Simulation summary

crystal	case	method	remark	O 1s BE shift (initial state only) vs. mean O BE of the defect-free film [eV]	initial-state O 1s core-level shift (CLS) from the same atom's binding energy in the pristine structure [eV]
InGaZnO₄ quenched into the amorphous state at 270 K ps⁻¹	O atom (bonded to 1 Ga and 3 Zn; 3.59 Å from the defect) at interstitial H (charge -1; as a hydroxyl; nearest metals Zn at 2.5 Å, Ga at 2.8 Å, In at 2.9 Å, Zn at 3.0 Å and Ga at 3.1 Å)	DFT-r2SCAN	not checked against measurements; a learned potential made the glass; metals trap two of the electrons, and in HSE06 such forms are almost never as stable as charge +1; includes a lasting rearrangement of the glass; without the cell's charged background, about 0.2 eV higher per unit of positive charge; with the core hole its sign may differ	0.30	0.11